DFT results

Crystal	Symmetry	System	Functional	Remark	Result
Hf7C3	R-3m	-	DFT-PBEsol	-	density of states within about 0.4 eV of the Fermi level 0.592 states/eV per atom
Ta2Mn3Ge (tantalum manganese germanide)	P6_3/mmc	neutral vacant Ta site, 36-atom cell	HSE12s	-	density of states within about 0.4 eV of the Fermi level 0.621 states/eV per atom; spin polarisation near the Fermi level 10.63 %; net spin moment of the cell 62.71 μB; largest spin moment on one atom 3.970 μB
epsilon-FeSi-type NiSi	-	Sn at the Si position, 1 in 16	DFT-HSE06	-	density of states within about 0.4 eV of the Fermi level 0.256 states/eV per atom
CuRu11Ir15Co9	P31m	-	DFT-PBEsol	-	density of states within about 0.4 eV of the Fermi level 1.086 states/eV per atom; spin polarisation near the Fermi level -0.97 %; largest spin moment on one atom 1.423 μB
HfZrMoN3 (hafnium zirconium molybdenum nitride)	P6_3mc	neutral Zr-on-Mo antisite defect, 48-atom cell	HSE12s	-	density of states within about 0.4 eV of the Fermi level 0.363 states/eV per atom
PdGeTe	P2_13	neutral Pd-on-Te antisite defect, 24-atom cell	DFT-PBEsol	-	density of states within about 0.4 eV of the Fermi level 0.400 states/eV per atom
Ni3Pt4In	Pmmm	-	DFT-HSE06	-	density of states within about 0.4 eV of the Fermi level 0.318 states/eV per atom; spin polarisation near the Fermi level -32.34 %; largest spin moment on one atom 1.257 μB
Ti-Sn compound Ti3Sn	Pm-3m	Al at the Sn position, 1 in 8	rev-vdW-DF2	-	density of states within about 0.4 eV of the Fermi level 1.482 states/eV per atom
ScZr12Al3	P4/mmm	neutral Zr vacancy (site 1 of 5), 32-atom cell	DFT-PBEsol	-	density of states within about 0.4 eV of the Fermi level 1.079 states/eV per atom
AlB2-type MgB2	-	Cu at the Mg position, 4.17% Cu	DFT-PBEsol	doubtful: the k-mesh, or the interpolation on it, may be too coarse	density of states within about 0.4 eV of the Fermi level 0.221 states/eV per atom
ordered Hf0.75Zr0.25Ru	Pmmm	neutral vacant Hf site (site 1 of 2), 32-atom cell	DFT-r2SCAN	-	density of states within about 0.4 eV of the Fermi level 0.281 states/eV per atom
Ti4GeSb7	Pm	neutral vacant Ti site (site 3 of 4), 24-atom cell	DFT (LDA)	-	density of states within about 0.4 eV of the Fermi level 0.523 states/eV per atom